Simulation summary

amorphous Ga2O3, Ga atom (bonded to 5 O; 2.88 Å from the defect) at interstitial H (charge +1; as a hydroxyl; nearest metals Ga at 2.2 Å, Ga at 2.3 Å, Ga at 2.6 Å, Ga at 2.9 Å and Ga at 2.9 Å); DFT (r2SCAN) (remark: such values missed their lab check; a learned potential made the glass; includes a lasting rearrangement of the glass); ⁷¹Ga quadrupolar coupling constant C_Q -17.8 MHz; η (EFG) 0.48
In-Ga-Zn oxide (amorphous, 3:1:2 metal atomic ratio), Ga atom (bonded to 4 O; 3.88 Å from the defect) at an O vacancy (charge 0; the missing O was bonded to 3 In; nearest metals In at 1.8 Å, In at 1.8 Å, In at 2.1 Å, Ga at 3.6 Å and Zn at 3.7 Å); LAK on r2SCAN geometries (remark: such values missed their lab check; a learned potential made the glass); ⁷¹Ga quadrupolar coupling constant C_Q -17.0 MHz
In-Ga-Zn oxide (amorphous, 2:1:1 metal atomic ratio), Ga atom (bonded to 5 O at 1.83 to 2.25 Å), defect-free, melt-quenched sample 6; DFT (r2SCAN) (remark: such values missed their lab check; a learned potential made the glass); ⁷¹Ga quadrupolar coupling constant C_Q 21.4 MHz; η (EFG) 0.36
amorphous In-Ga oxide (In:Ga = 1:5), Ga atom (bonded to 4 O at 1.80 to 1.94 Å), defect-free, quenched sample 2; LAK on r2SCAN geometries (remark: such values missed their lab check; a learned potential made the glass); ⁷¹Ga quadrupolar coupling constant C_Q -22.7 MHz